DFT results

PbPd9 in No. 65, double counting: fixed, bands: r2scan, kelvin: 600 by r²SCAN+DMFT at 600 K with a fixed double counting → percentage of magnetic-ion-derived states at the poorer edge of the DMFT gap Eg, reported as 0 if Eg is zero or set by a wide band 0.00 %
Mn2W3C in No. 213, double counting: fixed, bands: r2scan, kelvin: 600 by r²SCAN+DMFT at 600 K with a fixed double counting → percentage of magnetic-ion-derived states at the poorer edge of the DMFT gap Eg, reported as 0 if Eg is zero or set by a wide band 0.00 %
CrTa19Nb4S16 in Pm, double counting: fixed, bands: pbesol, kelvin: 600 by PBEsol+DMFT at 600 K with a fixed double counting → percentage of magnetic-ion-derived states at the poorer edge of the DMFT gap Eg, reported as 0 if Eg is zero or set by a wide band 0.00 %
Al3Fe3Ge4 in No. 229, double counting: fixed, bands: pbesol, kelvin: 600 by PBEsol+DMFT at 600 K with a fixed double counting → percentage of magnetic-ion-derived states at the poorer edge of the DMFT gap Eg, reported as 0 if Eg is zero or set by a wide band 0.00 %
Al2FeLu in No. 63, double counting: fixed, bands: pbesol, kelvin: 600 by PBEsol+DMFT at 600 K with a fixed double counting → percentage of magnetic-ion-derived states at the poorer edge of the DMFT gap Eg, reported as 0 if Eg is zero or set by a wide band 0.00 %
FeAl3 in P4/mmm, double counting: fixed, bands: r2scan, kelvin: 600 by r²SCAN+DMFT at 600 K with a fixed double counting → percentage of magnetic-ion-derived states at the poorer edge of the DMFT gap Eg, reported as 0 if Eg is zero or set by a wide band 0.00 %
Li5NbP3 in Imm2, double counting: fixed, bands: r2scan, kelvin: 300 by r²SCAN+DMFT at 300 K with a fixed double counting → percentage of magnetic-ion-derived states at the poorer edge of the DMFT gap Eg, reported as 0 if Eg is zero or set by a wide band 0.00 %
NiS2 (nickel disulfide) in No. 58, double counting: fixed, kelvin: 600 by PBEsol+DMFT at 600 K with a fixed double counting → percentage of magnetic-ion-derived states at the poorer edge of the DMFT gap Eg, reported as 0 if Eg is zero or set by a wide band 0.00 %